First-principles data

Ti₁₁B₁₀ (Cmmm) was studied in r2SCAN, where its Wulff-shape surface energy Σγ_hkl A_hkl/ΣA_hkl equals 2.50 J/m^2, its area fraction of the dominant facet family in the Wulff shape equals 35 %, its flatness of the Wulff construction equals 1.37, its elongation of the Wulff shape equals 1.04, its sphericity of the Wulff shape equals 0.89 and its formation energy E_f of 5 nm NPs equals -0.603 eV atom⁻¹.